DFT results

A Ga atom (bonded to 4 O; 2.38 Å from the defect) at interstitial H (charge -1; as H on metal; nearest metals Zn at 1.7 Å, In at 2.0 Å, Ga at 2.4 Å, Zn at 3.0 Å and Ga at 3.1 Å) in amorphous InGaZnO4 (cooled at 3 K/ps) was studied in r2SCAN (remark: not checked against measurements; a learned potential made the glass; usually not the lowest form at this charge; without the cell's charged background, about 0.2 eV higher per unit of positive charge; with the core hole its sign may differ), where its Ga 1s BE shift (initial state only) vs. mean Ga BE of the defect-free film equals -0.16 eV and its initial-state contribution to the Ga 1s binding energy shift, referenced to the same atom with no defect present equals -0.31 eV.